SnGePt2O8 (Immm); SevenNet-0 (machine-learned potential) (remark: doubtful: the cell and its end members may not have kept one structure); energy relative to the composition-weighted average of SnPtO<sub>4</sub> and GePtO<sub>4</sub> in their Cmmm forms 7.890 meV/atom
Cu<sub>2</sub>GeS<sub>3</sub> (Fdd2), point defect P<sub>S</sub> (site 1 of 3), sublattice concentration 1/12; SCAN+rVV10 (remark: doubtful: it includes the strain energy of another functional's geometry); substitution energy 1.2 eV
CaMgGa<sub>2</sub>Al (I-4m2), (100) face, t<sub>film</sub> = 10.6 Å; HSE06; D(E) averaged from about 0.2 eV below to about 0.2 eV above E<sub>F</sub> 0.312 states/eV per atom
CrFe<sub>2</sub>Rh (I4/mmm), (100) face, t<sub>film</sub> = 7.2 Å; PBEsol (remark: doubtful); surface energy per unit area 2.8 J/m^2
Ta<sub>2</sub>NbSb (P4<sub>2</sub>/mmc), neutral point defect Vac<sub>Sb</sub>, 32 atoms per supercell; PBEsol; D(E) averaged from about 0.4 eV below to about 0.4 eV above E<sub>F</sub> 0.862 states/eV per atom
Na<sub>2</sub>LiLu<sub>3</sub>Rh<sub>3</sub>Sb<sub>3</sub> (Imm2); AM05 (remark: doubtful: it includes the strain energy of another functional's geometry); energy relative to the composition-weighted average of LiLuRhSb and NaLuRhSb in their F-43m forms 4.601 meV/atom
YInGa2Al2N6 (C2); LDA; hole effective mass (harmonic mean over directions) 1.161 m0
TaNb<sub>2</sub>CN<sub>2</sub> (P3m1), neutral point defect Nb<sub>Ta</sub> (site 2 of 2), 48 atoms per supercell; r²SCAN+SOC; D(E) averaged from about 0.4 eV below to about 0.4 eV above E<sub>F</sub> 0.302 states/eV per atom
V<sub>3</sub>Ni (Pm-3n); r2SCAN; Poisson's ratio (Voigt–Reuss–Hill average) 0.291; longitudinal sound speed in the polycrystalline material 7.092 km/s; S-wave velocity of the polycrystalline material 3.849 km/s; Debye temperature (elastic) 551.7 K
Sc<sub>2</sub>CrH<sub>6</sub> (Fm-3m), (111) face, t<sub>film</sub> = 15.0 Å; PBEsol; electron affinity χ 2.4 eV
Ru<sub>2</sub>As<sub>3</sub>P (Pm), point defect Bi<sub>P</sub>, sublattice concentration 1/4; HSE06; theoretical largest spacing between adjacent energy levels near the Fermi level 0.829 eV; theoretical energy of the lowest unoccupied state relative to the highest occupied state 0.829 eV
CaCo<sub>6</sub>As<sub>4</sub> (P-6m2), point defect Ir<sub>Co</sub> (11-fold site), sublattice concentration 1/18; r2SCAN (remark: doubtful: the cells may be in different spin or electronic states, so their differences needn't come from the stated change); substitution energy -0.2 eV
reidite (ZrSiO<sub>4</sub>), point defect H<sub>O</sub>, sublattice concentration 1/16; optPBE-vdW; net magnetic moment of the simulation cell (spin only) 1 μ_B; largest atomic spin magnetic moment 0.363 μ_B
TiSnPtS6 (R3), sheet, 3 layers; r²SCAN+rVV10; CBM effective mass 0.99 m0
CuPN2 (I-42d), Te substituting for P, 1 in 8; r2SCAN; lattice parameter a 4.497 Å; length of lattice vector c 7.970 Å; average nearest-neighbor distance at the 4-coordinate dopant site 2.069 Å; atomic volume change ΔΩ/Ω<sub>0</sub> 5.300 %
YCuP (P-6m2), (11-20) surface, 9.7 Å film; r2SCAN; surface energy per unit area 1.6 J/m^2